Computed values

| Crystal | Case | Method | Remark | Result |
|---|---|---|---|---|
| clean W(100) surface | one impact of a neutral 25 eV He atom, incidence ⊥ surface, two top-layer W atoms 1.18 and 1.79 Å off the incident axis, slab T = 0 K, depth from the top host atom (+ below, − above) | r2SCAN molecular dynamics | one trajectory, not a mean | kinetic energy of the target slab 212.7 fs into the simulation 7.04 eV; kinetic energy of the target slab 255.4 fs into the simulation 8.21 eV; kinetic energy of the target slab 339.4 fs into the simulation 6.31 eV |
| amorphous SiO2 with 4.1 Si-CH3 per nm² | one impact of a neutral 25 eV H atom, incident along the normal, on a line that passes 0.98 Å from H 1.2 Å above the top and 1.54 Å from H 1.4 Å above the top, slab at 0 K, depths below the host's highest atom, negative above it | r2SCAN molecular dynamics | one trajectory, not a mean; a learned potential made the glass | kinetic energy of the target slab 24.1 fs into the simulation 0.46 eV; kinetic energy of the target slab 64.6 fs into the simulation 0.25 eV |
| Br/Si(100)-(2×1) (two Br per dimer, one on each atom) | one impact of a neutral 25 eV Ar atom, polar angle 0°, aim offset 0.1 Å from the middle of the largest open gap between the top atoms, incoming line 1.90 Å from Si (1.2 Å below top) and 0.15 Å from Si (2.5 Å below top), 0 K substrate, depths below the host's highest atom, negative above it | r2SCAN molecular dynamics | one trajectory, not a mean | kinetic energy of the target slab 1.2 fs into the simulation 0.00 eV; kinetic energy of the target slab 7.1 fs into the simulation 0.00 eV; kinetic energy of the target slab 13 fs into the simulation 0.00 eV; kinetic energy of the target slab 19 fs into the simulation 0.01 eV; kinetic energy of the target slab 25.1 fs into the simulation 0.06 eV; kinetic energy of the target slab 31.4 fs into the simulation 0.19 eV |
| β-Si₃N₄(0001) with 6.0 NH₂ and 6.0 NH per nm² after 6.0 NH₂ per nm² were exchanged for Cl | one impact of a neutral 50 eV Ar atom, normal impact, in-plane distance from the aim point 0.08 Å for H (height 0.7 Å) and 0.49 Å for N (depth 0.1 Å), sample at 0 K, depths referenced to the topmost host atom, negative outward | r2SCAN molecular dynamics | one trajectory, not a mean | kinetic energy of the target slab 0.8 fs into the simulation 0.00 eV; kinetic energy of the target slab 5 fs into the simulation 0.00 eV; kinetic energy of the target slab 9.2 fs into the simulation 0.00 eV; kinetic energy of the target slab 13.4 fs into the simulation 0.02 eV; kinetic energy of the target slab 17.6 fs into the simulation 0.33 eV; kinetic energy of the target slab 22.1 fs into the simulation 5.22 eV |